First-principles data

Na on Ga's site in alpha-Ga2O3 (R-3c) was studied in DD-RSH-CAM, where its distance from the Na atom to its nearest neighbour, O (charge +1) equals 2.06 Å, its displacement of the Na atom from the lattice site (charge +1) equals 0.32 Å, its distance from the Na atom to its nearest neighbour, O (charge 0) equals 2.02 Å, its displacement of the Na atom from the lattice site (charge 0) equals 0.26 Å, its distance from the Na atom to its nearest neighbour, O (charge -1) equals 2.10 Å and its displacement of the Na atom from the lattice site (charge -1) equals 0.09 Å.

Within ωB97M(2)//PBE0-D3(BJ), the gas-phase reaction PH2Br → PH + HBr (remark: not checked against measurements) is found to have a reaction enthalpy at 298 K of 230.0 kJ/mol.

An O atom (bonded to 2 In and 1 Zn; 1.62 Å from the defect) at interstitial H (charge -1; as a hydroxyl; nearest metals Ga at 2.3 Å, In at 2.5 Å, In at 2.7 Å, In at 2.9 Å and Zn at 3.2 Å) in amorphous In-Ga-Zn oxide (In:Ga:Zn = 2:2:1) was studied in r2SCAN (remark: not checked against measurements; a learned potential made the glass; metals trap two of the electrons, and in HSE06 such forms are almost never as stable as charge +1; without the cell's charged background, about 0.2 eV higher per unit of positive charge; with the core hole its sign may differ), where its initial-state O 1s binding-energy shift (relative to its element's mean in the defect-free film) equals -0.51 eV and its initial-state O 1s binding-energy shift (relative to the same atom without the defect) equals 0.20 eV.

COOH adsorbed on Mo(110) with an Cl precoverage of 8.9 nm⁻² (1.12 nm² cell) was studied in RPBE//rev-vdW-DF2 (remark: the same calculation in rev-vdW-DF2 missed its lab check on clean surfaces; the layer rearranges into a higher form than its reference, and a lower one may exist), where its formation energy (against H2O(g), CH4(g) and H2(g)) equals 3.53 eV and its change in adsorption energy from the clean surface (positive if weaker) equals 1.99 eV.

the gas-phase reaction NbCl5(AsH3) → NbCl5 + AsH3 was studied in ωB97M(2)//PBE0-D3(BJ) (remark: not checked against measurements), where its bond dissociation enthalpy at 298 K equals 47.5 kJ/mol.

Within r2SCAN + Landauer transport, Cl at the asymmetric 61.9° grain boundary (1 -5 5)/(-7 -1 1) (Σ17) in fluorite CoSi2 (lowest arrangement found, 3.96 solute atoms per nm²) (remark: this method missed its lab check on pure metals' clean boundaries; the solute changed the boundary's structure; a lower structure may exist; may not be converged) is found to have a specific resistance added to the clean boundary's of -0.42 fΩ m², a specific resistance of 2.55 fΩ m², a mean electron reflection probability (incident from the (1 -5 5) grain) of 67.2 %, a mean electron reflection probability (incident from the (-7 -1 1) grain) of 66.8 % and a Landauer conductance per area of 0.2626 ×10¹⁵ S/m².

the electron-attachment-induced fragmentation of vapor-phase PHBr2 into PBr2⁻ and neutral H was studied in ωB97M-V//ωB97X-D3(BJ) (remark: not checked against measurements), where its thermochemical threshold energy at 0 K equals 1.22 eV.

The initial uptake of (ethylcyclopentadienyl)(pyrrolyl)ruthenium after the inhibitor (dimethylamino)trimethylsilane (100 Pa; a layer with a one-molecule gap in each cell wherever it stays, which leaves SiOCH with none) on Ru(0001) (bare) versus SiOCH, represented by methylated amorphous SiO2 with 2.8 Si–CH3 and 1.4 OH per nm² (precursor at 10 Pa) was studied in transition-state theory on rev-vdW-DF2//r2SCAN+rVV10 (no better than guessing on published processes) (remark: this method missed its lab check on sticking probabilities; first steps on ideal surfaces, not a film's selectivity; one patch of a glass that a learned potential made; the slab may have a lower form; this approach missed its lab check on selectivity; uptake on Ru(0001) may be too high), where its log10 of the uptake rate on Ru(0001) over that on SiOCH (150 °C) equals 12.8 and its log10 of the uptake rate on Ru(0001) over that on SiOCH (250 °C) equals 10.5.

The band of the Si-Si stretch of SiH3 bonded to Si (mixed with the motion of the slab's own bonds; Si-Si stretch of SiH2 bonded to two Si; one mode per cell) at the reacting site before the step Si2H5* → SiH* + SiH4(g) (at two bonded surface atoms (Si-Si2H5 and Si-H)) on otherwise H-covered Si(110) (1.3 nm² cell) was studied in r2SCAN+rVV10 (remark: less sure, as it couples to atoms that were held), where its share of the named motion in the band equals 52 %.

Within optB88-vdW//r2SCAN+rVV10, the reaction [C3H9OSi]* + Hf(NMe2)4 → NMe2* + [C3H9OSi]Hf(NMe2)3* (Hf(NMe2)4 = tetrakis(dimethylamido)hafnium) at a full inhibitor layer of methoxytrimethylsilane (bound by SiMe3(OMe) → SiC4H11O* + ½ H2; 2.5 per nm²), less one molecule per cell, on pristine Ru(0001) (1.57 nm² cell) (remark: not checked against measurements; from a constrained structure, not a true saddle) is found to have a transition-state energy (relative to the separated reactants) of 0.08 eV and an activation barrier (from the adsorbed state) of 1.21 eV.

Within r2SCAN+rVV10, the reaction H2O → OH* + H* (dissociative adsorption) on pristine W(110) surface (1.13 nm² cell) is found to have a Bader charge of the reacting O atom at the transition state of -1.23 e and a Bader charge of the reacting H atom at the transition state of 0.28 e.

Within r2SCAN, nitrogen trapped by the silicon vacancy in trinickel silicide (Pm-3m) (N next to 1 Si and 4 Ni) is found to have a shortest N-Si distance of 1.81 Å, a shortest N-Ni distance of 1.83 Å, a distance of N from the nearest ideal Si site (an occupied one) of 1.54 Å and a distance of N from the nearest vacated Si site of 1.9 Å.

Within ωB97M-V/SMD//B3LYP-D4, hydrolytic cleavage of the silicon–oxygen bond of the SiO2 model compound SiF3-OSi(OH)3 facilitated by aqueous H2SO4 (3 further explicit waters, etchant at 1 mol/L, its parts already together, associative path) (remark: this method missed its lab check; the change with temperature is unreliable) is found to have a Gibbs energy barrier at 80 °C (largest rise from the reactants or any minimum reached first) of 57.8 kJ/mol, a log10 of the Eyring rate per bond in s⁻¹ (80 °C, 1 mol/L of preassociated etchant) of 4.3, a Gibbs energy barrier at 160 °C (largest rise from the reactants or any minimum reached first) of 74.4 kJ/mol and a log10 of the Eyring rate per bond in s⁻¹ (160 °C, 1 mol/L of preassociated etchant) of 4.0.

the gas-phase dissociative electron attachment e⁻ + Hf(MeCp)(NMe2)3 → Hf(MeCp)(NMe2)2 + NMe2⁻ was studied in ωB97M-V//ωB97X-D3(BJ) (remark: not checked against measurements), where its thermochemical threshold energy at 0 K equals 3.46 eV.

Ga on Zn's site next to a vacancy of Zn in wurtzite ZnO (P63mc) (charge +1, spin 1, about Cs symmetry, nucleus: Zn with 4 O at 1.94 to 2.00 Å, 2.0 Å from the atom with the most spin, mean of 2 alike, the higher in isotropic coupling's size of 2 such) was studied in HSE06 (remark: the isotropic part lacks core polarization), where its isotropic ⁶⁷Zn hyperfine coupling a equals -9.90 MHz and its axial ⁶⁷Zn hyperfine coupling b (A∥ = a + 2b) equals -0.97 MHz.

The reaction CoCp(CO)2 → Co(CO)2* + C5H5* (CoCp(CO)2 = dicarbonyl(cyclopentadienyl)cobalt) on amorphous Al2O3 with 7.2 OH/nm² (1.11 nm² cell, gas at 10 Pa) was studied in transition-state theory on HSE06-D3(BJ)//r2SCAN+rVV10 (remark: r2SCAN+rVV10 missed its lab check on sticking probabilities; a higher saddle may lie on the way; includes a surface proton's move; one patch of a glass that a learned potential made; other bonds change too; the saddle covers only part of the step; the slab has a lower form; with estimated vibrations), where its log10 of the rate constant of the reaction from the adsorbed state in s⁻¹ (250 °C) equals -6.5.

wurtzite MgSe, 180° domain wall, (31-40) wall plane (an IDB* with a kink every 3½ cells, whose step moves those kinks) was studied in LDA on r2SCAN+rVV10 geometries (remark: not checked against measurements), where its wall energy equals 90.9 mJ/m² and its barrier for the whole wall to move one step equals 44.5 mJ/m².

fcc Ag Σ3 (77-5)/(-1 -1 11) [1-10] asymmetric tilt grain boundary was studied in RPBE (remark: the same calculation in r2SCAN missed its lab check; may depend on the cell's size), where its grain boundary energy equals 0.296 J/m².

Within r2SCAN+rVV10 with HSE06 band edges, an Al-on-Mo substitution in 3R-molybdenum disulfide (remark: a charge may not be stable; an unsure finite-size correction; this method missed its lab check) is found to have a transition level above valence band (-2/-3) of 1.33 eV and a transition level below conduction band (-2/-3) of 0.10 eV.

Within rev-vdW-DF2//r2SCAN+rVV10, the reaction SiH2Cl2 → SiH2Cl* + Cl* (dissociative adsorption) on bare Rh(111) (0.99 nm² cell) (remark: not checked against measurements; its electronic state is in doubt; other bonds change too; r2SCAN+rVV10's magnetism here may be an artefact) is found to have a reaction energy (from the separated reactants to the product) of -2.68 eV.

Within RPBE//rev-vdW-DF2, NH2CH2CH2NH2(a) → NH2CH2CH2NH(a) + H(a) on NiAl(110)-Al/Ni (remark: not checked against measurements) is found to have a reaction energy (each species adsorbed separately) of 0.19 eV.

a single interstitial Ru atom in a-Zr2Al2O7 (charge +3, Fermi level at mid-gap, mean over cells' lowest sites) was studied in HSE06 on r2SCAN geometries (remark: not checked against measurements; a learned potential made the glass), where its solution energy (against a free Ru atom) equals -3.36 eV.

An interstitial Cr atom in anatase titanium dioxide (I4_1/amd) was studied in HSE06 (remark: a lower state may be missing; this method missed its lab check on levels), where its emission width at 300 K (hole capture at charge +3) equals 0.79 eV.

Within PBEsol on HSE06 geometries, an O vacancy (charge +2; 4.4 Å into the amorphous SiO2 from the interface at the Ga face (0001) of GaN; nearest its centre are O at 0.2 Å, Si at 1.5 Å and Si at 1.8 Å) in a stack of SiO2 on the polar faces of GaN (remark: atoms' shifts narrowly missed their lab check; one small model of the interface; includes a wider rearrangement of the stack; atoms move off their sites; the defect has rebonded away from its first site) is found to have an initial-state O 1s binding-energy shift caused by the defect (one atom 2.8 Å from the defect's centre, the 3rd highest in value of 3 sorts there) of 0.63 eV, an initial-state O 1s binding-energy shift caused by the defect (one atom 2.8 Å from the defect's centre, the 2nd highest in value of 3 sorts there) of 0.85 eV, an initial-state O 1s binding-energy shift caused by the defect (one atom 2.8 Å from the defect's centre, the highest in value of 3 sorts there) of 2.38 eV, an initial-state O 1s binding-energy shift caused by the defect (one atom 3.3 Å from the defect's centre) of 0.61 eV, an initial-state Si 2p binding-energy shift caused by the defect (one atom 3.6 Å from the defect's centre, the lower in value of 2 sorts there) of 0.37 eV and an initial-state Si 2p binding-energy shift caused by the defect (one atom 3.6 Å from the defect's centre, the higher in value of 2 sorts there) of 0.95 eV.